PBE0@PBE predicts that the (100) surface plane of tetragonal BaLaGaO₄ [I4mm] (9.9 Å film) has a theoretical smallest valence-to-conduction band gap at the same k-point of 4.229 eV.